Simulation summary

w-ZnO:Mn with Mn at 4.17% of cation sites, stress-free, one quasi-random Zn46Mn2O48 cell, uniform polarization reversal through the layered hexagonal structure / r2SCAN meta-GGA (remark: not checked against measurements; a structure has almost no gap, so the k-mesh may be too coarse) / energy barrier for polarization reversal: 114.8 meV per formula unit / E_reversed − E_initial (dopants fixed in place): 0.0 meV per formula unit